Calculated properties

Compound	Space group	System	Theory	Remark	Result
S→Ir substitution (S in place of Ir) at the Σ3 (112)[1-10] symmetric tilt GB in CsCl-structure IrAl	-	replacing Ir at the most open boundary site, coverage of one solute atom per 0.88 nm²	r²SCAN	not checked against measurements	solute binding energy relative to a substitutional site in bulk IrAl, negative if bound -0.59 eV
cubic MgZn7Se8	F-43m, cubic	antimony substitutional on selenium (Sb_Se), ordered alloy, 16e, Zn×4 at 2.47 Å on average	r²SCAN	-	Q_Bader(Sb), q = +1 -0.21 e; Q_Bader(Sb), q = -1 -0.53 e
the reaction MoH2Cp2* → MoH2(Cp)* + (Cp)* on Mo(321) precovered with 1.8 (Cp) per nm²	-	1.67 nm² cell	harmonic transition-state theory on r2SCAN+rVV10//rev-vdW-DF2	the same calculation in rev-vdW-DF2 missed its lab check on clean surfaces' barriers; the barrier may be far too high, as the path may not begin at the reactant's lowest pose; any barrier to entering the layer is left out; may be too fast, as any rise to the separated fragments isn't counted	log10 of the unblocked reaction probability per gas-surface encounter at 300 °C (no blocking by the layer) 0.0
Si (silicon)	-	sodium in an interstitial position adjacent to substitutional gold (Na_i–Au_Si), M_tot = 1 μ_B at q = +1, M_tot = 0 μ_B at q = 0	HSE06	the spin is unsure; such energies were too low in their lab check	vertical emission energy for radiative capture of an electron by the defect in charge state +1 0.74 eV; vertical electron photoionization energy of the defect in charge state 0 0.98 eV; Eem^vert (h⁺ capture, initial q = 0) 0.16 eV; E_abs for hole photoemission to the valence band from q = +1 (vertical) 0.40 eV
Zr(CH3CH(CH2)CH3)F3 adsorbed on Al-terminated D023-ZrAl3(110)	-	-	rev-vdW-DF2	-	shortest Zr–Al bond length between adsorbate and surface 2.91 angstrom; shortest bond from adsorbate Zr to surface Zr 2.92 angstrom; shortest C–Al bond length between adsorbate and surface 2.28 angstrom; shortest F–Al bond length between adsorbate and surface 1.89 angstrom; intramolecular Zr–C bond length of the adsorbed species 2.36 angstrom; longest carbon-carbon bond length in the adsorbate 1.54 angstrom
monoanion [Zr(C2H3O2)2(OH)3]⁻ in water solution	-	distorted pentagonal bipyramidal, singlet, ligand bound by 4 carboxyl O; ligand, in any protonation state: acetate	ωB97M-V/SMD//B3LYP-D4 with no outer waters	-	lowest Wiberg bond index (WBI) among the Zr–carboxyl O bonds 0.29; largest Wiberg bond index between Zr and a carboxyl O of the ligand 0.34; smallest WBI between Zr and coordinated OH⁻ 0.76; maximum Zr–OH Wiberg bond index 0.80
bare Si0.5Ge0.5(100), with buckled dimers (p(2×2))	-	surface Si atom (bonded to Si and Ge, and to 2 O of the adsorbate; 0.8 Å below the adsorbate-free surface's top heavy atom) beside reacted RuO4 (split into ORu (on Ge and Si), 2 × O (on Ge and Si) and O (on Si)), coverage 0.82 per nm²	r2SCAN+rVV10	one random arrangement of the alloy; other products may be lower	bond distance R(Si–Si) 2.38 angstrom; bonded Si–Ge distance 2.52 angstrom; shortest Si–O_ads bond distance 1.62 angstrom; d_max(Si–O_ads) 1.72 angstrom
monoclinic ZrO2	P21/c	As on O's site, on the O site with 3 Zr neighbours at a mean 2.09 Å, net spin 0 μB at charge +7 and 1 μB at charge +6	HISS	it has rearranged away from the named sites; one charge is never the lowest (negative U); an unsure charge correction; the carrier changes its orbital on the way; one vibration describes it poorly; from an extrapolated curve; such barriers missed their lab check, and real ones can be far lower	classical thermal barrier for electron capture from the 1D configuration-coordinate model, starting charge state +7 0.02 eV
amorphous In-Ga-Zn oxide (In:Ga:Zn = 1:3:6)	-	Zn atom (with a share of the trapped electrons; neighbours O at 1.90, 2.05 and 2.19 Å; nearest metal Zn at 2.41 Å; 4.21 Å from the defect) at interstitial H (charge -1; as a hydroxyl; nearest metals Zn at 2.6 Å, Zn at 2.6 Å, Zn at 2.6 Å, Ga at 2.6 Å and Zn at 2.8 Å)	r²SCAN	not checked against measurements; a learned potential made the glass; it may ionize in a larger cell; metals trap two of the electrons, and in HSE06 such forms are almost never as stable as charge +1; includes a lasting rearrangement of the glass; without the cell's charged background, about 0.2 eV higher per unit of positive charge; with the core hole its sign may differ	Zn 1s binding energy shift without final-state effects, relative to the Zn average in the defect-free film 0.55 eV; initial-state ΔBE(Zn 1s) vs. the same atom without the defect 0.44 eV
dissociation of adsorbed SiH2Cl2 into adsorbed SiH2Cl and adsorbed Cl on the Si-terminated (111) surface of CoSi2 precovered with 3.4 ethylcyclopentadienyl (EtCp) per nm²	-	1.49 nm² surface supercell	optB88-vdW//rev-vdW-DF2	the same calculation in rev-vdW-DF2 missed its lab check on clean surfaces' barriers; the layer rearranges into a lower form than its reference; the layer has a lower arrangement that the search missed; only an estimate, as no saddle converged	Ea of the reverse step, with the products adsorbed apart as the reference 1.79 eV
one additional O atom incorporated in an amorphous Pd80Si20 matrix	-	in one cell, at the most stable site, with nearby atoms Si 1.65, Pd 2.22, Pd 2.23, Pd 2.33 Å away, without zero-point energy	RPBE on rescaled r2SCAN geometries	not checked against measurements; a learned potential made the glass	absorption energy per atom at the most stable site relative to triplet-state O2 gas -0.40 eV
amorphous In-Ga-Zn-O (In:Ga:Zn = 2:1:3)	-	O atom (bonded to 1 In, 1 Ga and 2 Zn at 1.90 to 2.18 Å), undefected host, quenched structure no. 5	HSE06 on r2SCAN geometries	such values missed their lab check; a learned potential made the glass; the sign means little, as η is near 1	NQCC C_Q for ¹⁷O 1.78 MHz
gaseous RuO2H2	-	name: dihydridodioxoruthenium	binary-encounter-Bethe (BEB) theory on G0W0 levels//ωB97X-D3(BJ)	not checked against measurements	electron collisional ionisation rate coefficient in a Maxwellian plasma with kT_e = 2 eV 1e-16 m³/s; electron collisional ionisation rate coefficient in a Maxwellian plasma with kT_e = 3 eV 1.1e-15 m³/s; electron collisional ionisation rate coefficient in a Maxwellian plasma with kT_e = 5 eV 8.7e-15 m³/s; electron collisional ionisation rate coefficient in a Maxwellian plasma with kT_e = 10 eV 5.2e-14 m³/s
hydroxylated (101) face of α-cristobalite SiO2 with 4.9 OH nm⁻² present as single silanols	-	gain peak (mostly the antisymmetric deformation of CH3 bonded to O) in the infrared difference spectrum (after less before, reacting groups only, field normal to the surface, 20 cm-1 line width) of the step O-H* + Si(nPr)(OMe)3 → O-Si(OMe)3* + C3H8, 1.6 nm² supercell	r2SCAN+rVV10	not checked against measurements; the product may have lower forms	IR intensity gain per cell, expressed as a single line of equal peak height 12 km/mol
H diffusion along the coincident-site Cu(111)/SiO2(0001) heterointerface (O-terminated α-quartz SiO2)	-	near-coincidence 4:1 cell, rotated through 0°, SiO2 layer under 2.8% and 2.8% in-plane strain	PBEsol	the same calculation in r2SCAN missed its lab check; an idealized interface	energy of substitutional H relative to the lowest-energy H configuration there 0.00 eV; excess energy of H on an interstitial site over the most favorable H configuration there 0.28 eV
Ge(111), with one Cl on each top Ge atom, after adsorbing 4.8 Cl per nm²	-	1.25 nm² cell	r2SCAN+rVV10	a rebuilt layer, which a real surface needn't reach	initial mean Bader charge of surface Ge later bonded to 1 added Cl -0.01 e; avg. Bader partial charge, surface Ge carrying 1 added Cl, after modification 0.55 e; pre-modification average Ge–Ge back-bond distance (bonds that remain unbroken) at surface Ge sites that bind 1 added Cl 2.448 angstrom; mean Ge–Ge back-bond length after modification, intact back bonds of surface Ge bonded to 1 added Cl 2.589 angstrom
gaseous OsO2F	-	name: fluorodioxoosmium	G0W0@ωB97X-D3(BJ)//ωB97X-D3(BJ)	not checked against measurements	binding energy of occupied level 13, counted from the highest, with levels of like energy grouped 16.8 eV; binding energy of occupied level 14, counted from the highest, with levels of like energy grouped 17.2 eV; binding energy of occupied level 15, counted from the highest, with levels of like energy grouped 17.9 eV; binding energy of occupied level 16, counted from the highest, with levels of like energy grouped 30.1 eV; binding energy of occupied level 17, counted from the highest, with levels of like energy grouped 31.0 eV; binding energy of occupied level 18, counted from the highest, with levels of like energy grouped 37.1 eV
sinoite (disilicon dinitride oxide)	-	phosphorus substitutional on silicon adjacent to a boron substitutional on silicon (P_Si–B_Si), charge -1, spin 1/2, about C1 symmetry, nucleus: N with 1 B at 1.59 Å, 1 P at 1.68 Å and 1 Si at 1.74 Å, 1.68 Å from the atom with the most spin	r2SCAN on HSE06 geometries	this charge is never the stable one; in a test radical the isotropic part was over 25% off the all-electron value	¹⁴N isotropic hyperfine coupling constant 84.8 MHz; ¹⁴N anisotropic hyperfine constant b (A∥ = a + 2b) 5.79 MHz
GaP (gallium(III) phosphide)	-	germanium substitutional on phosphorus (Ge_P), charge 0, spin 1/2, about C1 symmetry, nucleus: P with 4 Ga at 2.36 to 2.39 Å, 3.81 Å from the atom with the most spin	HSE06	sensitive to the k-mesh; the isotropic part lacks core polarization	smallest-magnitude principal value of the ³¹P hyperfine tensor 9.47 MHz; ³¹P principal hyperfine coupling constant (intermediate in magnitude) 10.3 MHz; largest-magnitude principal value of the ³¹P hyperfine tensor 70.3 MHz
gas-phase reaction As(iPr)3 → AsH(iPr)2 + propene	-	-	ωB97M(2)//PBE0-D3(BJ)	not checked against measurements	enthalpy of activation, ΔH‡, at T = 298 K for one step 274.9 kJ/mol
HfO2 in the tetragonal P42/nmc phase with 3.12% magnesium and 6.25% niobium substitution on the cation sublattice	-	zero pressure, one Hf29Nb2MgO64 SQS	HSE06	not checked against measurements; the tetragonal cell is distorted, and is tetragonal only on average; the cell is held, and may deform if free	tr(ε∞)/3 4.39
the reaction Rh(CH2CHCH2)(CO)2* → Rh(CO)2* + CH2CHCH2* on Al/Rh-terminated RhAl(110) precovered with 2.0 CH3CH(CH2)CH3 per nm²	-	1.01 nm² cell	rev-vdW-DF2	the layer rearranges into a higher form than its reference, and a lower one may exist	Rh-C bond length in the transition state (breaking bond) 3.52 angstrom; abs(ν_imag) at the TS, rigid slab 37 1/cm; net Bader charge on the adsorbate in the activated complex -1.52 e; zero-point vibrational energy correction to the forward reaction barrier -0.03 eV
gaseous Ag(N2)	-	name: (dinitrogen)silver	binary-encounter-Bethe (BEB) theory on G0W0 levels//ωB97X-D3(BJ)	not checked against measurements	peak electron-impact TICS 8.97 Å²; incident electron energy at maximum ionization cross section 82 eV
SiO2 on Si0.75Ge0.25(001) strained to Si	-	Ge atom (bonded to 4 Si at 2.39 to 2.54 Å; 2.3 Å from the defect's centre; 0.5 Å into the Si0.75Ge0.25 from the interface) at a Ge vacancy (charge -1; spin moment 1 μB; 2.1 Å into the Si0.75Ge0.25 from the interface) in a stack	PBEsol ΔSCF on HSE06 geometries	atoms' shifts narrowly missed their lab check; one small model of the interface; the alloy is an ordered stand-in; the mean of any spin-split line	Ge 2p XPS peak shift towards higher binding energy from the mean peak position inside defect-free Si0.75Ge0.25 -0.41 eV
HfZrO4 (HZO)	P-1, triclinic	chromium in an interstitial position (Cr_i), ordered alloy	r2SCAN with HSE06 band edges	a lower state may be missing; less sure for a partly filled d or f shell; a charge may not be stable; the carriers may be the host's own; the host's gap may be too narrow	(-/3-) transition level above the valence band 5.31 eV; (-/3-) transition level below the conduction band 0.07 eV
one Si adatom on a single-layer h-BN sheet	-	-	rev-vdW-DF2	the same calculation in r2SCAN+rVV10 missed its lab check on barriers	hopping diffusion barrier E_hop along the lowest-barrier direction 0.420 eV
hexagonal Ta5N6	P63/mcm, hexagonal	gallium substitutional on tantalum (Ga_Ta), most stable of the symmetry-inequivalent sites	optB86b-vdW on r2SCAN geometries	not checked against measurements	Ga impurity formation energy, referenced to bulk Ga and bulk Ta 2.13 eV
Nb substituted for a single top-layer N atom at the (100) face of TiN	-	off-site relaxation of Nb	RPBE on rescaled rev-vdW-DF2 geometries	the same calculation in rev-vdW-DF2 missed its lab check on pure metals	E_subst(Nb_N) relative to Nb(s) and NH3(g) − 3/2 H2 4.70 eV; segregation energy E_seg with respect to the same type of site at a depth of 4.3 Å (negative if this site is favoured) -5.14 eV
Si adatom on bare InP(110)	-	-	r2SCAN+rVV10	this method missed its lab check on barriers; the adatom is metastable, as it's lower once it enters or rearranges the surface	hopping diffusion barrier E_hop along the lowest-barrier direction 0.442 eV
hexagonal Os (osmium)	P63/mmc, hexagonal	Sb on Os's site at the I2 stacking fault on (0001)	r²SCAN	not checked against measurements; the reference site may not be converged	E_seg at the site nearest the fault plane, negative for binding -1.024 eV
baddeleyite-type hafnia	-	oxygen vacancy adjacent to a sulfur substitutional on oxygen (V_O–S_O), charge -1, spin 1/2, on the O site with 3 Hf at a mean 2.08 Å and the O site with 3 Hf at a mean 2.08 Å, about C1 symmetry, nucleus: Hf with 6 O at 2.03 to 2.30 Å and 1 S at 3.32 Å, 3.87 Å from the atom with the most spin	HSE06	hardly checked against measurements for such a metal; this charge is never the stable one; the orbital term is left out, and may be large; the isotropic part lacks core polarization	isotropic hyperfine coupling constant of ¹⁷⁷Hf -28.5 MHz; ¹⁷⁷Hf anisotropic hyperfine parameter b (A∥ = a + 2b) -1.12 MHz
amorphous Si3N4 with 4.3 NH2 and 4.3 NH per nm²	-	etch step (*N)3Si(NH2) + HF(g) + HF(g) → (*N)3SiF + HF(g) + NH3(g) (HF replacing NH2, with a second HF as the proton's relay), one Si at the site coordinated before the step to N at 1.73, 1.73, 1.79 and 1.79 Å, 1.16 nm² simulation cell	RPBE//r2SCAN+rVV10	not checked against measurements; its edge-sharing tetrahedra may be unusually reactive; one patch of a glass that a learned potential made; one site of one small amorphous model; the surface is metastable, as it has a lower form	reaction energy from the separated reactants to the separated products -1.16 eV; ΔE_rxn (separated reactants → adsorbed products, before desorption) -1.46 eV; E_des of both gaseous products 0.31 eV